Q: What does r²SCAN+rVV10 give for the reaction Si-CH3 + HCl → Si-Cl + CH4 of one molecule with one Si-CH3 bond in a-SiCN:H (39 at.% H, Si36N22C28H54) (at one 1.86 Å bond picked as typical, with the attacked Si bonded to 2 N and 2 C, and the leaving C to 3 H and 1 Si at angles of 110°, 110° and 113° to the bond, at the transition state) (remark: the glass is a bond-switching model; the highest of 2 saddles; a higher saddle may lie on the way)?
A: The net Bader charge of the silicon atom under attack is 2.92 e, the leaving C Bader charge is -0.51 e, the Bader effective charge of the Cl atom originating from the molecule is -0.75 e and the Bader effective charge of the H atom that undergoes transfer is 0.26 e.